Simulation summary

[RPBE-D3//r²SCAN+rVV10] SiH3Cl/α-Al2O3(0001) adsorption system, fluorinated surface with 15.3 bridging fluorine atoms/nm², undissociated, 0.73 molecules/nm² (remark: not checked against measurements): adsorption energy, defined as E(adsorbate/surface) − E(surface) − E(free adsorbate) = -0.25 eV
[r²SCAN+rVV10] CH2F2 adsorbed on Si(111), with one H on each top Si atom, coverage 0.87 per nm², intact (remark: not checked against measurements): adsorption energy, defined as E(adsorbate/surface) − E(surface) − E(free adsorbate) = -0.14 eV
[r²SCAN+rVV10] ZrCl4 adsorbed on fluorinated β-Ga2O3(010) with 2.9 terminal and 8.7 bridging F per nm², undissociated, 0.73 molecules/nm² (remark: not checked against measurements; the surface is metastable, as it has a lower form; a bond of the surface opens): adsorption energy, defined as E(adsorbate/surface) − E(surface) − E(free adsorbate) = -2.34 eV
[RPA@PBEsol//r²SCAN+rVV10] H2S adsorbed on bare monoclinic HfO2(001), coverage 0.95 per nm², intact (remark: not checked against measurements; the surface is metastable, as it has a lower form; at best metastable, as a reacted form is lower in r2SCAN+rVV10): adsorption energy, defined as E(adsorbate/surface) − E(surface) − E(free adsorbate) = -0.89 eV
[ωB97M-V//r²SCAN+rVV10] MeSH adsorbed on dried amorphous SiO2, with strained, exposed Si and 1.4 free OH per nm², undissociated, 0.69 molecules/nm² (remark: the same calculation in r2SCAN+rVV10 missed its lab check; one small patch, and a learned potential made the glass; the surface is metastable, as it has a lower form): adsorption energy, defined as E(adsorbate/surface) − E(surface) − E(free adsorbate) = -0.91 eV
[r²SCAN+rVV10//rev-vdW-DF2] CH3OH* on PhEt-covered Mo(110) (1.7 PhEt nm⁻²), 1.75 nm² cell, PhEt: ethylbenzene (remark: the same calculation in rev-vdW-DF2 missed its lab check on clean surfaces; the search may have missed a lower arrangement of the layer): energy of adsorption (negative = exothermic) = -0.71 eV
[rev-vdW-DF2//r²SCAN+rVV10] CHF3 adsorption complex on Si0.5Ge0.5(100)-(2x1) at an chlorine coverage of one atom per dimer atom, undissociated, 0.82 molecules/nm² (remark: not checked against measurements; one random arrangement of the alloy): adsorption energy, defined as E(adsorbate/surface) − E(surface) − E(free adsorbate) = -0.15 eV
[r²SCAN+rVV10] (3-dimethylaminopropyl)dimethylindium adsorbed on amorphous InGaZnO4 with 6.9 OH per nm², undissociated, 0.86 molecules/nm² (remark: not checked against measurements; partly dissociated, with a bond stretched by over 18%; one small patch, and a learned potential made the glass; the surface is metastable, as it has a lower form; a bond of the surface opens): adsorption energy, defined as E(adsorbate/surface) − E(surface) − E(free adsorbate) = -1.24 eV